CrMoNi10 (I4/mmm); PBEsol; mixing enthalpy with respect to P4/mmm CrNi₅ and P4/mmm MoNi₅ -5.963 meV per atom; ν (Hill average) 0.306; longitudinal sound velocity vl (polycrystalline) 6.354 km/s; transverse acoustic velocity vT in polycrystalline form 3.357 km/s; Debye temperature from elastic constants 505.2 K